crystal, case, theory, remark, result
aluminium nitride, "Sc–Ti defect pair (Sc_Al–Ti_Al), charge -1, spin 1, about Cs symmetry, nucleus: Sc with 4 N at 2.05 to 2.09 Å, part of the defect, 2.85 Å from the atom with the most spin", PBEsol on HSE06 geometries, not checked against measurements, quadrupole coupling eQVzz/h of ⁴⁵Sc 7.38 MHz
ferroelectric orthorhombic hafnium dioxide, "N–Sc defect pair (N_O–Sc_Hf), charge +3, spin 1/2, on the O site with 3 Hf at a mean 2.10 Å, about C1 symmetry, nucleus: Sc with 6 O at 1.96 to 2.27 Å and 1 N at 2.29 Å, part of the defect, 2.29 Å from the atom with the most spin", DD-PBE0 on HSE06 geometries, not checked against measurements; the electron may be partly the host's own, quadrupole coupling eQVzz/h of ⁴⁵Sc -32.8 MHz
magnesium monoxide, "Sc substitutional on Mg, charge 0, spin 1/2, about D4h symmetry, nucleus: Sc with 6 O at 2.14 to 2.21 Å, part of the defect and with the most spin", HSE06 hybrid DFT, not checked against measurements, quadrupole coupling eQVzz/h of ⁴⁵Sc -10.6 MHz; field-gradient asymmetry η 0.00
gallium mononitride, "Sc–F defect pair (Sc_Ga–F_i), charge 0, spin 1/2, about Cs symmetry, nucleus: Sc with 1 F at 1.94 Å and 4 N at 2.04 to 2.46 Å, part of the defect, 3.12 Å from the atom with the most spin", PBEsol on HSE06 geometries, not checked against measurements; this charge is never the stable one, quadrupole coupling eQVzz/h of ⁴⁵Sc -50.4 MHz